Calculated properties

compound, case, method, remark, result
aqueous cleavage of the Si-N bond of Si(OH)2-NH in the ring Si(OH)2NH(SiH2NH) (a cluster model of silicon nitride) by F⁻, "microsolvated by 3 extra waters, 1 mol/L etchant, associative route", PBE0-D3(BJ)/SMD//B3LYP-D4, this method missed its lab check; the change with temperature is unreliable; ωB97M-V's Si-N barriers are far below those from measured etch rates, log10 of the Eyring rate constant per bond (s⁻¹) at 80 °C and 1 M etchant 5.6
aqueous Si-N acid hydrolysis of Si(OH)₃-NHSi(OH)₃ (SiN cluster model) with H₃O⁺, "microsolvated by 3 extra waters, 1 mol/L etchant, associative route", PBE0-D3(BJ)/SMD//B3LYP-D4, this method missed its lab check; the change with temperature is unreliable; ωB97M-V's Si-N barriers are far below those from measured etch rates, log10 of the Eyring rate constant per bond (s⁻¹) at 80 °C and 1 M etchant 5.0; log10 of the Eyring rate constant per bond (s⁻¹) at 160 °C and 1 M etchant 4.6
aqueous Si-O scission with the HF/H₃O⁺ pair as the etchant (SiF₃-OSi(OH)₂F cluster for SiO₂), "reactants plus 3 explicit H2O, preformed etchant complex conc. 1 M, associative mechanism", PBE0-D3(BJ)/SMD//B3LYP-D4, this method missed its lab check; the change with temperature is unreliable, log10 of the Eyring rate constant per bond (s⁻¹) at 80 °C and 1 M preassociated etchant 3.3
Si-C bond-breaking step in wet etching of low-k SiCOH (modeled by the SiF₃-CH₃ cluster) by HF in water, "microsolvated by 4 extra waters, 1 mol/L etchant, associative route", ωB97M-V/C-PCM//B3LYP-D4, this method missed its lab check; the change with temperature is unreliable, log10 of the Eyring rate constant per bond (s⁻¹) at 80 °C and 1 M etchant -10.9
aqueous cleavage of the Al-N bond of Al(OH)2(H2O)-NHAl(OH)2(H2O) (a cluster model of AlN) by H2O2 (keeping its O-O bond), "3 extra explicit H2O, [etchant] = 1 M, incoming ligand coordinates to the metal first", PBE0-D3(BJ)/SMD//B3LYP-D4, "this method missed its lab check; the change with temperature is unreliable; the metal has fewer neighbors than in many solids, so may react far more easily than its film; the metal may hold too few waters; ωB97M-V's barriers on metals are below measured ones; forms with a further bridge, which can be much lower, were left out", log10 of the Eyring rate constant per bond (s⁻¹) at 80 °C and 1 M etchant 3.1
the aqueous cleavage of the Si-N bond of Si(OH)3-NHSiF3 (a cluster model of silicon nitride) by F⁻, "3 further explicit waters, etchant at 1 mol/L, associative path", ωB97M-V/C-PCM//B3LYP-D4, this method missed its lab check; the change with temperature is unreliable; ωB97M-V's Si-N barriers are far below those from measured etch rates, log10 of the Eyring rate constant per bond (s⁻¹) at 80 °C and 1 M etchant 1.7
aqueous-phase Si-N cleavage by HF + H₃PO₄ in Si(NHSiH₃)₃-NH₂ (SiN cluster model), "reactants plus 3 explicit H2O, preformed etchant complex conc. 1 M, associative mechanism", r2SCAN-D4/SMD//B3LYP-D4, this method missed its lab check; the change with temperature is unreliable; ωB97M-V's Si-N barriers are far below those from measured etch rates, log10 of the Eyring rate constant per bond (s⁻¹) at 80 °C and 1 M preassociated etchant 2.9; log10 of the Eyring rate constant per bond (s⁻¹) at 160 °C and 1 M preassociated etchant 4.9
aqueous cleavage of the Si-O bond of Si(SiH3)3-OH (a cluster model of silicon) by F⁻, "microsolvated by 3 extra waters, 1 mol/L etchant, associative route", r2SCAN-D4/SMD//B3LYP-D4, this method missed its lab check; the change with temperature is unreliable, log10 of the Eyring rate constant per bond (s⁻¹) at 80 °C and 1 M etchant 0.5
the aqueous cleavage of the Ga-P bond of GaCl2(H2O)-PH2 (a cluster model of GaP) by OH⁻, "3 further explicit waters, etchant at 1 mol/L, hydrolysis", r2SCAN-D4/SMD//B3LYP-D4, "this method missed its lab check; the change with temperature is unreliable; the metal has fewer neighbors than in many solids, so may react far more easily than its film; the metal may hold too few waters; ωB97M-V's barriers on metals are below measured ones", log10 of the Eyring rate constant per bond (s⁻¹) at 80 °C and 1 M etchant -2.4
Zr–O bond cleavage in ZrF₃-OZr(OH)₃ (a cluster model of ZrO₂) by OH⁻ in aqueous solution, "extra explicit H2O: 3, etchant: 1 mol/L, reaction type: hydrolysis", LC-ωPBE-D3(BJ)/SMD//B3LYP-D4, "this method missed its lab check; the change with temperature is unreliable; the metal has fewer neighbors than in many solids, so may react far more easily than its film; the metal may hold too few waters; ωB97M-V's barriers on metals are below measured ones; forms with a further bridge, which can be much lower, were left out", log10 of the Eyring rate constant per bond (s⁻¹) at 80 °C and 1 M etchant 3.9
aqueous-phase attack of the OH⁻ ion that cleaves the Si–N bond of Si(OH)₃-NH₂ (a cluster representing silicon nitride), "no further explicit waters, etchant at 1 mol/L, associative path", LC-ωPBE-D3(BJ)/SMD//B3LYP-D4, "this method missed its lab check; the change with temperature is unreliable; with so few waters the separated reactants lie too high, so the etchant seems too reactive; ωB97M-V's Si-N barriers are far below those from measured etch rates", log10 of the Eyring rate constant per bond (s⁻¹) at 80 °C and 1 M etchant -0.4
aqueous cleavage of the Ge-S bond of Ge(OH)3-SGeH3 (a cluster model of sulfur-passivated germanium) by H2O2 (keeping its O-O bond), "microsolvated by 3 extra waters, 1 mol/L etchant, associative route", ωB97M-V/C-PCM//B3LYP-D4, this method missed its lab check; the change with temperature is unreliable, log10 of the Eyring rate constant per bond (s⁻¹) at 80 °C and 1 M etchant -3.3